Simulation summary

AMSET without the carriers' screening of phonons (r2SCAN's bands fitted to HSE06's, with spin-orbit coupling) gives Zn3SeS2 [Cc] a hole mobility at 900 K (AMSET) of 6 cm² V⁻¹ s⁻¹, a maximum p-type power factor at 900 K from AMSET of 15.7 μW/(cm K²), an AMSET-predicted Seebeck coefficient α at n_h = 10¹⁹ cm⁻³ and T = 900 K of 510 uV/K, a p-type zT_max at 900 K for an assumed κ_lat of 0.80, a μ_h (AMSET, 900 K, second-best axis) of 6 cm² V⁻¹ s⁻¹ and a polar optical phonon scattering rate of holes in the pure crystal at 900 K of 277.0 per ps. AMSET without the carriers' screening of phonons (r2SCAN's bands fitted to HSE06's, with spin-orbit coupling) predicts that Al2 Mg1 N4 Si1 [Pmn21, #31] (temperature: 900, bands: hse06, carriers: holes, doping: 19) has a hole mobility at 900 K (AMSET) of 2 cm² V⁻¹ s⁻¹, a μ_h (AMSET, 900 K, second-best axis) of 1 cm² V⁻¹ s⁻¹, a fraction of hole scattering due to polar phonons in the pure crystal at 900 K of 83 %, a polar optical phonon scattering rate of holes in the pure crystal at 900 K of 323.1 per ps, a hole drift mobility μ computed using AMSET at a carrier density of 10¹⁹ cm⁻³ and 900 K of 1 cm² V⁻¹ s⁻¹ and an AMSET electrical conductivity at 900 K for a hole concentration of 10¹⁹ cm⁻³ of 2 S/cm. AMSET without the carriers' screening of phonons (r2SCAN's bands fitted to HSE06's, with spin-orbit coupling) gives Mg1 P2 Zn2 [P-3m1, #164] a hole mobility at 900 K (AMSET) of 11 cm² V⁻¹ s⁻¹, a maximum p-type power factor at 900 K from AMSET of 25.6 μW/(cm K²), an AMSET-predicted Seebeck coefficient α at n_h = 10¹⁹ cm⁻³ and T = 900 K of 491 uV/K, a p-type zT_max at 900 K for an assumed κ_lat of 1.09, a μ_h (AMSET, 900 K, second-best axis) of 11 cm² V⁻¹ s⁻¹ and a polar optical phonon scattering rate of holes in the pure crystal at 900 K of 216.6 per ps. AMSET without the carriers' screening of phonons (r2SCAN's bands fitted to HSE06's, with spin-orbit coupling) predicts that As1 I1 Zn2 [I-42d, #122] has a hole mobility at 900 K (AMSET) of 4 cm² V⁻¹ s⁻¹, a maximum p-type power factor at 900 K from AMSET of 8.3 μW/(cm K²), an AMSET-predicted Seebeck coefficient α at n_h = 10¹⁹ cm⁻³ and T = 900 K of 484 uV/K, a p-type zT_max at 900 K for an assumed κ_lat of 0.54, a μ_h (AMSET, 900 K, second-best axis) of 4 cm² V⁻¹ s⁻¹ and a polar optical phonon scattering rate of holes in the pure crystal at 900 K of 416.7 per ps. AMSET without the carriers' screening of phonons (r2SCAN's bands fitted to HSE06's, with spin-orbit coupling) gives Bi1 La1 Se3 [Cmcm, #63] a hole mobility at 900 K (AMSET) of 20 cm² V⁻¹ s⁻¹, a maximum p-type power factor at 900 K from AMSET of 7.3 μW/(cm K²), an AMSET-predicted Seebeck coefficient α at n_h = 10¹⁹ cm⁻³ and T = 900 K of 279 uV/K, a p-type zT_max at 900 K for an assumed κ_lat of 0.35, a μ_h (AMSET, 900 K, second-best axis) of 21 cm² V⁻¹ s⁻¹ and a polar optical phonon scattering rate of holes in the pure crystal at 900 K of 254.1 per ps. AMSET without the carriers' screening of phonons (r2SCAN's bands fitted to HSE06's, with spin-orbit coupling) predicts that Ca2W3O8 [Cm] has a hole mobility at 900 K (AMSET) of 0.0 cm² V⁻¹ s⁻¹, a maximum p-type power factor at 900 K from AMSET of 1.5 μW/(cm K²), an AMSET-predicted Seebeck coefficient α at n_h = 10¹⁹ cm⁻³ and T = 900 K of 567 uV/K, a p-type zT_max at 900 K for an assumed κ_lat of 0.13, a μ_h (AMSET, 900 K, second-best axis) of 0.0 cm² V⁻¹ s⁻¹ and a polar optical phonon scattering rate of holes in the pure crystal at 900 K of 748.2 per ps. AMSET without the carriers' screening of phonons (r2SCAN's bands fitted to HSE06's, without spin-orbit coupling) gives NaBeAs [P63/mmc] (temperature: 900, bands: hse06, carriers: holes, doping: 19) a hole mobility at 900 K (AMSET) of 13 cm² V⁻¹ s⁻¹, a μ_h (AMSET, 900 K, second-best axis) of 19 cm² V⁻¹ s⁻¹, a fraction of hole scattering due to polar phonons in the pure crystal at 900 K of 92 %, a polar optical phonon scattering rate of holes in the pure crystal at 900 K of 232.1 per ps, a hole drift mobility μ computed using AMSET at a carrier density of 10¹⁹ cm⁻³ and 900 K of 12 cm² V⁻¹ s⁻¹ and an AMSET electrical conductivity at 900 K for a hole concentration of 10¹⁹ cm⁻³ of 19 S/cm. AMSET without the carriers' screening of phonons (r2SCAN's bands fitted to HSE06's, with spin-orbit coupling) gives AgZn2InS4 [Pmn21] (temperature: 900, bands: hse06, carriers: holes, doping: 19) a hole mobility at 900 K (AMSET) of 3 cm² V⁻¹ s⁻¹, a μ_h (AMSET, 900 K, second-best axis) of 3 cm² V⁻¹ s⁻¹, a fraction of hole scattering due to polar phonons in the pure crystal at 900 K of 94 %, a polar optical phonon scattering rate of holes in the pure crystal at 900 K of 369.0 per ps, a hole drift mobility μ computed using AMSET at a carrier density of 10¹⁹ cm⁻³ and 900 K of 3 cm² V⁻¹ s⁻¹ and an AMSET electrical conductivity at 900 K for a hole concentration of 10¹⁹ cm⁻³ of 5 S/cm. AMSET without the carriers' screening of phonons (r2SCAN's bands fitted to HSE06's, with spin-orbit coupling) gives Be1 Mg1 P4 Si2 [I-4, #82] a hole mobility at 900 K (AMSET) of 20 cm² V⁻¹ s⁻¹, a maximum p-type power factor at 900 K from AMSET of 41.7 μW/(cm K²), an AMSET-predicted Seebeck coefficient α at n_h = 10¹⁹ cm⁻³ and T = 900 K of 547 uV/K, a p-type zT_max at 900 K for an assumed κ_lat of 1.83, a μ_h (AMSET, 900 K, second-best axis) of 20 cm² V⁻¹ s⁻¹ and a polar optical phonon scattering rate of holes in the pure crystal at 900 K of 85.9 per ps.